DFT results

[DD-PBE0 on HSE06 geometries] alpha-aluminum oxide, C–Zr complex (C_Al–Zr_Al), charge +1, spin 1/2, about C3 symmetry, nucleus: Zr with 6 O at 2.00 to 2.10 Å, part of the defect, 3.07 Å from the atom with the most spin (remark: this charge is never the stable one; the isotropic part lacks core polarization): b(⁹¹Zr) (axial hf coupling, A∥ = a + 2b) = -0.39 MHz
[r2SCAN] a-InZnO (In:Zn = 1:3), In atom (bonded to 6 O; 2.75 Å from the defect) at interstitial H (charge +1; as a hydroxyl; nearest metals Zn at 2.2 Å, Zn at 2.5 Å, In at 2.7 Å, In at 2.8 Å and Zn at 2.8 Å) (remark: not checked against measurements; a learned potential made the glass; without the cell's charged background, about 0.2 eV higher per unit of positive charge; with the core hole its sign may differ): initial-state ΔBE(In 1s) vs. the In mean in the defect-free film = 0.52 eV, change in the atom's initial-state In 1s binding energy on introducing the defect = 0.21 eV
[r2SCAN on HSE06 geometries] rutile tin dioxide, Al–N complex (Al_Sn–N_O), charge -1, spin 1/2, about C2v symmetry, nucleus: Al with 5 O at 1.92 to 1.97 Å and 1 N at 2.03 Å, part of the defect, 2.03 Å from the atom with the most spin: ²⁷Al quadrupolar coupling constant = 3.85 MHz, ∫(ρ↑ − ρ↓) dV over the atom's Voronoi cell = -0.007 electrons
[r2SCAN] zinc blende Si₀.₅Ge₀.₅, O–O complex (Oᵢ–Oᵢ), an ordered alloy, charge 0, Cs symmetry, local vibrational mode: the 4th highest of 7, mainly a stretch of Ge-O: harmonic wavenumber shift Δν̃ of the doubly ¹⁸O-labeled defect relative to the ¹⁶O/¹⁶O defect = -15.0 cm^-1